DFT results

Zr4Ta2Si4C (space group C2/m) | r²SCAN | E_form -0.49 eV/atom